First-principles data

BaF2(111), reaction Ba(py)2* + 2 F* → Ba vacancy + BaF2(py)2(g) (py = pyridine) at a top Ba atom (originally bonded to 7 F), 1.48 nm² cell
functional: ωB97M-V//r²SCAN+rVV10
remark: not checked against measurements; a state may be metastable
desorption energy of the etching product: 5.81 eV

m-HfO2(-111) fluorinated to 18.3 F per nm², reaction Hf(py)* + 4 F* → Hf vacancy + HfF4(py)(g) (py = pyridine) at a top Hf atom (originally bonded to 6 F; already out on the surface, 6.3 Å from its lattice site), reconstructed surface, 1.31 nm² cell
functional: ωB97M-V//r²SCAN+rVV10
remark: not checked against measurements; the surface has many rebuilt forms, and lower ones may exist; the surface is metastable, as it has a lower form
desorption energy of the etching product: 3.21 eV

β-ZrF4(100) with one added ZrF4 unit, reaction Zr(NMe3)2* + 4 F* → ZrF4(NMe3)2(g) at the added Zr atom (originally bonded to 6 F), cell area 1.54 nm²
functional: ωB97M-V//r²SCAN+rVV10
remark: not checked against measurements
desorption energy of the etching product: 2.57 eV

MnCl2(10-14) surface, reaction Mn(CF3COO)2* → Mn vacancy + Mn(CF3COO)2(g) at a top Mn atom (originally bonded to 5 Cl), cell area 1.58 nm²
functional: RPBE//r²SCAN+rVV10
remark: not checked against measurements
desorption energy of the etching product: 0.33 eV

surface-fluorinated α-Al2O3(0001), 10.2 F nm⁻², reaction Al(CF3COO)3* → Al vacancy + Al(CF3COO)3(g) at a top Al atom (originally bonded to 3 F and 3 O), reconstructed surface, 1.37 nm² cell
functional: RPBE//r²SCAN+rVV10
remark: not checked against measurements; a state may be metastable; the surface has many rebuilt forms, and lower ones may exist
desorption energy of the etching product: 2.47 eV

fluorinated Y2O3(111) surface of the bixbyite phase at a F coverage of 3.1 nm⁻², reaction Y(TMEDA)* + 3 F* → Y vacancy + YF3(TMEDA)(g) (TMEDA = tetramethylethylenediamine) at a top Y atom (originally bonded to 3 O and 3 F), cell area 1.94 nm²
functional: ωB97M-V//r²SCAN+rVV10
remark: not checked against measurements
desorption energy of the etching product: 7.90 eV

β-ZrF4 (100) surface, reaction Zr(tfac)3* + F* → Zr vacancy + ZrF(tfac)3(g) (tfac = trifluoroacetylacetonate) at a top Zr atom (originally bonded to 6 F), cell area 1.54 nm²
functional: rev-vdW-DF2//r²SCAN+rVV10
remark: not checked against measurements; a state may be metastable; crowded by its periodic images
desorption energy of the etching product: 2.61 eV

six-coordinated surface site of GaF3(01-12), reaction Ga(TMEDA)* + 3 F* → Ga vacancy + GaF3(TMEDA)(g) (TMEDA = tetramethylethylenediamine) at a top Ga atom (originally bonded to 6 F), cell area 2.01 nm²
functional: RPBE//r²SCAN+rVV10
remark: not checked against measurements
desorption energy of the etching product: 1.23 eV

InF3(01-12) surface, reaction In(dmae)* + 2 F* → In vacancy + InF2(dmae)(g) (dmae = 2-dimethylaminoethoxide) at a top In atom (originally bonded to 6 F), cell area 1.17 nm²
functional: r²SCAN+rVV10
remark: not checked against measurements
desorption energy of the etching product: 4.95 eV

ZnF2(110), reaction Zn(CH3CN)* + 2 F* → Zn vacancy + ZnF2(CH3CN)(g) at a top Zn atom (originally bonded to 5 F), 1.65 nm² cell
functional: rev-vdW-DF2//r²SCAN+rVV10
remark: not checked against measurements
desorption energy of the etching product: 3.70 eV

fivefold site on the (01-12) surface of FeF3, reaction Fe(hfac)2* + F* → Fe vacancy + FeF(hfac)2(g) at a top Fe atom (originally bonded to 5 F), cell area 1.33 nm²
functional: r²SCAN+rVV10
remark: not checked against measurements; a state may be metastable; crowded by its periodic images
desorption energy of the etching product: 3.26 eV

fluorinated anatase TiO2(101), with 10.3 F per nm², reaction TiH* + 3 F* → Ti vacancy + TiHF3(g) at a top Ti atom (originally bonded to 4 O and 2 F), 1.16 nm² cell
functional: RPBE//r²SCAN+rVV10
remark: not checked against measurements; a state may be metastable
desorption energy of the etching product: 1.56 eV

δ-ZnCl2(100) surface, reaction Zn(tfac)* + Cl* → Zn vacancy + ZnCl(tfac)(g) (tfac = trifluoroacetylacetonate) at a top Zn atom (originally bonded to 4 Cl), cell area 1.82 nm²
functional: r²SCAN+rVV10
remark: not checked against measurements
desorption energy of the etching product: 2.26 eV

fluorinated (110) surface of rutile SnO2 bearing 9.3 F atoms per nm², reaction Sn(OCH3)4* → Sn vacancy + Sn(OCH3)4(g) at a top Sn atom (originally bonded to 5 O and 1 F), cell area 1.29 nm²
functional: HSE06-D3(BJ)//r²SCAN+rVV10
remark: not checked against measurements; a state may be metastable; sensitive to the slab's thickness
desorption energy of the etching product: 3.57 eV

LiF(100) surface, reaction Li(OiPr)* → Li vacancy + Li(OiPr)(g) at a top Li atom (originally bonded to 5 F), cell area 1.18 nm²
functional: r²SCAN+rVV10
remark: not checked against measurements
desorption energy of the etching product: 3.88 eV

β-PbF2 (111) surface, reaction Pb(CH3)2* → Pb vacancy + Pb(CH3)2(g) at a top Pb atom (originally bonded to 7 F), cell area 1.35 nm²
functional: ωB97M-V//r²SCAN+rVV10
remark: not checked against measurements; may include a rearrangement of the surface; the vacancy's form may be peculiar to r2SCAN+rVV10
desorption energy of the etching product: 0.92 eV

clean CuO(111) slab, reaction CuCl2(PMe3)* + 2 H* (on O) → Cu vacancy holding 2 H + CuCl2(PMe3)(g) at a top Cu atom (originally bonded to 3 O), cell area 1.39 nm²
functional: HSE06-D3(BJ)//r²SCAN+rVV10
remark: not checked against measurements; a state may be metastable; another spin state is close in energy; r2SCAN+rVV10 distorts this crystal's cell
desorption energy of the etching product: 2.68 eV

six-coordinated surface site of ScF3(100), reaction ScBr2* + F* → Sc vacancy + ScFBr2(g) at a top Sc atom (originally bonded to 6 F), cell area 1.62 nm²
functional: HSE06-D3(BJ)//r²SCAN+rVV10
remark: not checked against measurements; includes a rearrangement of the surface; the vacancy's form may be peculiar to r2SCAN+rVV10
desorption energy of the etching product: 5.20 eV

HfOF2 in the amorphous phase, reaction Hf(acac)3* + F* → Hf vacancy + HfF(acac)3(g) at a top Hf atom (originally bonded to 6 F), cell area 1.39 nm²
functional: RPBE//r²SCAN+rVV10
remark: not checked against measurements; a state may be metastable; crowded by its periodic images; one site of one small amorphous model
desorption energy of the etching product: -0.96 eV

LaF3(0001) surface, reaction La(NH2)* + 2 F* → La vacancy + LaF2(NH2)(g) at a top La atom (originally bonded to 9 F), cell area 1.33 nm²
functional: r²SCAN+rVV10
remark: not checked against measurements
desorption energy of the etching product: 6.34 eV

CuCl(110) surface, reaction Cu(NH2)* → Cu vacancy + Cu(NH2)(g) at a top Cu atom (originally bonded to 3 Cl), cell area 1.60 nm²
functional: HSE06-D3(BJ)//r²SCAN+rVV10
remark: not checked against measurements; the whole slab distorted, so it may not be the real surface
desorption energy of the etching product: 3.47 eV

CaF2(111) surface, reaction Ca(TMEDA)* + 2 F* → Ca vacancy + CaF2(TMEDA)(g) (TMEDA = tetramethylethylenediamine) at a top Ca atom (originally bonded to 7 F), cell area 1.52 nm²
functional: rev-vdW-DF2//r²SCAN+rVV10
remark: not checked against measurements
desorption energy of the etching product: 5.09 eV

clean NiO(100) slab, reaction NiCl2(py)* + 2 H* (on O) → Ni vacancy holding 2 H + NiCl2(py)(g) (py = pyridine) at a top Ni atom (originally bonded to 5 O), cell area 1.38 nm²
functional: HSE06-D3(BJ)//r²SCAN+rVV10
remark: not checked against measurements
desorption energy of the etching product: 3.21 eV

MgF2(110) surface, reaction Mg(CH3CN)* + 2 F* → Mg vacancy + MgF2(CH3CN)(g) at a top Mg atom (originally bonded to 5 F), cell area 1.58 nm²
functional: r²SCAN+rVV10
remark: not checked against measurements
desorption energy of the etching product: 6.38 eV